Calculated properties

Q: What does r²SCAN give for a Zn atom (bonded to 4 O; 3.96 Å from the defect) at interstitial H (charge +1; as a hydroxyl; nearest metals Zn at 2.5 Å, Ga at 2.6 Å, In at 2.6 Å, Zn at 2.9 Å and In at 3.1 Å) in amorphous InGaZnO<sub>4</sub> generated with a cooling rate of 270 K/ps (remark: such values missed their lab check; a learned potential made the glass; the sign means little, as η is near 1)?
A: The ⁶⁷Zn quadrupolar coupling constant C_Q is -26.7 MHz and the EFG asymmetry parameter η is 0.90.